Calculations on the reaction Ge (adatom) + Si (top layer) → Ge (top layer) + Si (adatom) (an adatom's exchange into the top layer) on adsorbate-free Si(001)-(2×1) strained biaxially by −1.5% in the surface plane (2.29 nm² cell) with rev-vdW-DF2//r2SCAN+rVV10 (remark: not checked against measurements; a bare dimer is flat rather than buckled in some state) yield a reaction energy, E(products) − E(reactants) of 0.32 eV.
With DFT-HSE06, we obtain for a hydrogen–zinc defect pair (H_{i}–Zn_{Ga}) in monoclinic indium gallium zinc oxide (P2/m, #10) (with its cations ordered, net spin 1 μB at charge +1 and 0 μB at charge 0) (remark: such energies were too low in their lab check) a classical (Franck-Condon) emission energy for radiative electron capture at charge +1 of 1.83 eV and a vertical photoionization energy for hole emission from charge state +1 of 1.19 eV.
Calculations on bilayer ZrSe2 (antiparallel, AbC AcB stacking) (at +2% biaxial strain, sites lettered from the bottom, anions in capitals) with optB86b-vdW (remark: not checked against measurements; sensitive to the choice of valence shells) yield an interlayer gap Δz between the interfacial atomic planes of 3.076 angstrom.
With HSE06 on r2SCAN+rVV10 geometries, we obtain for Y in place of Hf paired with a vacancy of O at the head-to-tail 90° domain wall on (011) in polar orthorhombic (Pca21) HfO2 (a twin that exchanges b and c, by the operation (a,c,b), charge +1, defect at (0.5, 0, 0.5) and (0.25, -0.25, 0.75) of the non-polar parent's cell, 3-fold O site, one defect per 74 Å² of wall) (remark: not checked against measurements; the periodic cell distorts the wall's potential step; uncorrected for its images' field, which can attract the wall) an absolute value of the defect energy difference between the two domains of 0.087 eV.
With harmonic transition-state theory on rev-vdW-DF2, we obtain for the bond scission step SiH2Cl2* → SiHCl2* + H* on the Co/Si-terminated (100) facet of CoSi decorated with Co adatoms at 20.5 nm⁻² (1.17 nm² cell) (remark: this method missed its lab check on clean surfaces' barriers; the saddle is mainly another motion than the bond's breaking; further bonds break past the saddle) a log10 of the reaction probability per gas-surface collision at 300 °C of 0.0.
With PBE0-D3(BJ)//ωB97X-D3(BJ), we obtain for the gas-phase protolysis NbCl5 + (CH3)2NNH2 → Nb(CH3N(CH3)NH)Cl4 + HCl (remark: the same calculation in ωB97M-V missed its lab check on transition metals' reaction enthalpies) an enthalpy change from reactants to products at 298 K of -34.7 kJ/mol.
With rev-vdW-DF2, we obtain for the reaction CH3CCHC(CH2)O* → CH3CCHCCH2* + O* on Sc/Si-terminated ScSi(010) (axes c < a < b) (remark: this method missed its lab check) a forward barrier Ea,fwd, referenced to the adsorbed reactant of 0.89 eV.
Calculations on an O atom (bonded to 2 In and 1 Zn; to 2 In and 2 Zn without the defect; 2.80 Å from the defect) at an O vacancy holding one H (charge +1; as H on metal; the missing O was bonded to 3 In and 1 Zn; nearest metals Zn at 1.8 Å, In at 2.2 Å, In at 2.3 Å, In at 2.5 Å and In at 3.6 Å) in amorphous indium gallium zinc oxide with an atomic ratio of In:Ga:Zn = 5:1:3 with LAK on r2SCAN geometries (remark: such values missed their lab check; a learned potential made the glass) yield a C_Q (e²qQ/h) of ¹⁷O of 4.63 MHz.
With DFT-r2SCAN, we obtain for ScPdGe (P-62m) (r2SCAN structure) a ρ₀λ product along a (constant mean free path approximation) of 18.4 ×10⁻¹⁶ Ω m², a ρ₀λ product along c (constant mean free path approximation) of 10.4 ×10⁻¹⁶ Ω m² and a resistivity times electron mean free path (same λ for all states, from the directional mean of the conductivity) of 14.6 ×10⁻¹⁶ Ω m².
With r2SCAN+rVV10, we obtain for the etch step (*F)(*O)TiF3 → the surface without it + TiF4(g) (TiF4 leaving; once the site has reacted with 4 HF) on clean anatase TiO2(101) (1.16 nm² cell) (remark: the saddle covers only part of the step) a zero-point correction to the activation barrier (from an intermediate) of -0.01 eV.
With r2SCAN+rVV10, we obtain for CH4(ads) on dehydrated amorphous SiO2, 1.4 free OH per 100 Å², strained Si exposed (coverage 0.69 per nm², intact) (remark: one small patch, and a learned potential made the glass; the surface is metastable, as it has a lower form) a shortest non-bonded adsorbate C to surface H distance of 2.50 angstrom and a largest-magnitude change in C-H bond length on adsorption (signed) of 0.003 angstrom.
With harmonic transition-state theory on rev-vdW-DF2, we obtain for the reaction AlH(iPr-amd)* → AlH* + iPr-amd* on Co(0001) (iPr-amd: N,N'-diisopropylacetamidinate) (remark: this method missed its lab check on barriers) a log10(k1/s⁻¹), forward step, T = 200 °C of 7.9, a log10(k1/s⁻¹), forward step, T = 300 °C of 8.8, a log10(k1/s⁻¹), forward step, T = 400 °C of 9.4 and a log10 of the site-normalized backward rate constant in s⁻¹ at unit coverages, 300 °C of 7.1.
Calculations on rock-salt YS (Fm-3m) (r2SCAN structure) with LAK yield a specific Sharvin conductance, (001) plane of 0.707 ×10¹⁵ S/m², a specific Sharvin conductance, (110) plane of 0.760 ×10¹⁵ S/m² and a specific Sharvin conductance, (111) plane of 0.779 ×10¹⁵ S/m².
With LAK on r2SCAN geometries, we obtain for a Zn atom (bonded to 4 O; 3.60 Å from the defect) at an O vacancy (charge 0; the missing O was bonded to 3 In; nearest metals In at 1.7 Å, In at 1.8 Å, In at 2.2 Å, In at 3.2 Å and Ga at 3.6 Å) in amorphous In-Ga-Zn oxide (In:Ga:Zn = 3:1:1) (remark: such values missed their lab check; a learned potential made the glass) a QCC C_Q for Zn-67 of 23.0 MHz.
Calculations on an originally pristine β-phase Si3N4(10-10) surface that has adsorbed 6.8 HF per square nanometer (1.32 nm² cell) with HSE06//r2SCAN+rVV10 (remark: a rebuilt layer, which a real surface needn't reach) yield a vacuum level shift relative to the unmodified surface, referenced to the electrostatic potential deep in the slab of -0.60 eV.
With DFT-r2SCAN, we obtain for the Σ25(430)[001] symmetric tilt GB in bcc Mo a radius of the largest sphere that contains no nucleus of 2.03 angstrom.
With one-shot HSE06 on r2SCAN+rVV10 orbitals and geometries, we obtain for a freestanding (211)-oriented antipolar Pbca ZrO2 thin film with a thickness of 5 cation layers (indexed on a 10.1 × 5.3 × 5.1 Å cell, bare) (remark: not checked against measurements) a γ_surf (mean of both faces) of 1.1 J/m2, an energy with respect to the bulk monoclinic (P21/c) phase of 380.4 meV per cation and a polymorph energy of the bulk from which the slab was cut, measured from the monoclinic (P21/c) bulk of 54.5 meV per cation.
With PBEsol on r2SCAN+rVV10 geometries, we obtain for a free-standing (100) slab of polar orthorhombic (Pca21) HfO2 with 2 cation layers (polar axis c, with 2 H2O taken up on each face per 25 Å² cell) (remark: not checked against measurements; sensitive to the arrangement of H) an absolute vacuum-level difference between the two surfaces of 0.00 eV.
With DFT-r2SCAN, we obtain for W_Al at the Σ3 (112)[1-10] STGB in CsCl-type NiAl (substituting for Al 3.6 Å from the boundary plane, one solute atom per 0.80 nm²) (remark: not checked against measurements) a solute segregation energy, referenced to a substitutional site in bulk NiAl (negative values favour segregation) of -0.03 eV.
With ωB97X-D3(BJ), we obtain for gaseous Ge(NMe2)3⁺ (singlet, cation of: tris(dimethylamido)germanium) an E_ZPE of 6.834 eV.
Calculations on an O atom (bonded to 2 In, 1 Ga and 1 Zn; 2.81 Å from the defect) at interstitial H (charge -1; as H on metal; nearest metals Zn at 1.7 Å, In at 1.8 Å, In at 2.7 Å, Zn at 3.3 Å and In at 3.4 Å) in amorphous In-Ga-Zn oxide (In:Ga:Zn = 1:3:6) with LAK on r2SCAN geometries (remark: such values missed their lab check; a learned potential made the glass; usually not the lowest form at this charge) yield a C_Q (e²qQ/h) of ¹⁷O of -1.97 MHz.
With binary-encounter-Bethe (BEB) theory on Hartree-Fock orbitals with an ωB97M-V threshold, we obtain for gaseous AlMe(iPr) (name: isopropyl(methyl)aluminium) (remark: not checked against measurements) a σ_max (total electron-impact ionization) of 15.0 Å² and an E(σ_max) for electron-impact ionization of 66 eV.
Calculations on WF6 adsorbed on Cl-terminated Ge(100)-(2×1) with one Cl per dimer atom (coverage 0.78 per nm², intact) with RPBE-D3//r2SCAN+rVV10 (remark: not checked against measurements) yield an adsorption energy (negative if bound) of -0.19 eV.
Calculations on molybdenum replacing beryllium in wurtzite beryllium monoxide (P63mc, #186) with DFT-HSE06 yield a r_min(Mo–O), charge state q = -2 of 2.10 angstrom, a displacement of Mo from the lattice site in charge state -2 of 0.46 angstrom, a r_min(Mo–O), charge state q = -3 of 2.09 angstrom, a displacement of Mo from the lattice site in charge state -3 of 0.42 angstrom, a r_min(Mo–O), charge state q = -4 of 2.01 angstrom and a displacement of Mo from the lattice site in charge state -4 of 0.22 angstrom.
With DLPNO-CCSD(T)/CBS//B3LYP-D4 plus ωB97M-V/SMD solvation, we obtain for the aqueous cleavage of the Si-O bond of Si(OH)2F-OSi(OH)3 (a cluster model of SiO2) by acid hydrolysis with H3O⁺ (3 further explicit waters, etchant at 1 mol/L, associative path) (remark: this method missed its lab check; probably too high, as the hydronium must stay beside the bond) a G(reactant complex) − G(separated reactants) at 25 °C of 28.9 kJ/mol, a ΔG‡(TS1) vs. separated reactants (Si–O formation, 25 °C) of 70.0 kJ/mol, a Gibbs energy change from the separated reactants to the first intermediate (adduct) at 25 °C of 65.1 kJ/mol, a Gibbs free energy change from the separated reactants to the second intermediate, an adduct, at 25 °C of 90.2 kJ/mol, an Int3 adduct free energy vs. free reactants (25 °C) of 88.1 kJ/mol and a Gibbs free energy of the product complex relative to the separated reactants at 25 °C of 57.6 kJ/mol.
Calculations on gaseous YH⁺ (doublet, cation of: yttrium monohydride) with ωB97X-D3(BJ) yield a stockholder (Hirshfeld) charge on Y of 1.18 e, a stockholder (Hirshfeld) charge on H of -0.18 e, a Hirshfeld atomic spin population of yttrium of 1.00 and a Hirshfeld atomic spin population of hydrogen of 0.00.
Calculations on silicon (100) surface, initially bare with p(2×2) buckled dimers, after adsorption of 5.1 × 10¹⁴ HCl molecules/cm² (1.18 nm² cell) with HSE06//r2SCAN+rVV10 (remark: a rebuilt layer, which a real surface needn't reach; r2SCAN+rVV10 missed its lab check on level shifts) yield a vacuum level shift relative to the unmodified surface, referenced to the electrostatic potential deep in the slab of 0.54 eV.
With ωB97X-D3(BJ), we obtain for gaseous ReH⁺ (sextet, cation of: rhenium monohydride) an interatomic distance d(Re-H) of 1.645 angstrom.
Calculations on a rutile TiO2 supercell (12 formula units) containing 1 oxygen vacancy and 2 Al substituting for Ti (lowest arrangement found, stress-free, space group Pm, the ideal rutile cell's axes a ≤ b) with PBEsol on r2SCAN+rVV10 geometries (remark: this method missed its lab check) yield an ε∞,aa of 6.14, a b-axis optical permittivity of 6.14 and a clamped-ion dielectric constant in the c direction of 7.40.
Calculations on a single gas-phase pair of neutral He and Hg atoms (lowest electronic state found, classical scattering by the repulsive part of the potential, Hg striking He at rest, by laboratory energy) with scalar-relativistic r2SCAN (remark: not checked against measurements) yield a nuclear stopping cross-section Sn(E) at E = 5112 eV of 365 eV Å², a nuclear stopping cross-section Sn(E) at E = 15335 eV of 565 eV Å², a nuclear stopping cross-section Sn(E) at E = 51115 eV of 815 eV Å² and a nuclear stopping cross-section Sn(E) at E = 153346 eV of 974 eV Å².
With rev-vdW-DF2, we obtain for monoclinic niobium(V) chloride (C2/m, #12) (remark: has imaginary modes) a ΔE(P21/c − this structure) of 0.002 eV atom⁻¹.
With r2SCAN + a Boltzmann size-effect model, we obtain for MoNi3 (Pmmn) ((001) top surface, current along [100], single crystal with fully diffuse surfaces, with the a axis shorter than b) (remark: not checked against measurements; its bulk resistivity comes from a calculation that missed its lab check) a resistivity of a 5 nm wide square wire at 295 K of 97.9 μΩ·cm, a resistivity of a 10 nm wide square wire at 295 K of 69.3 μΩ·cm and a resistivity of a 20 nm wide square wire at 295 K of 55.7 μΩ·cm.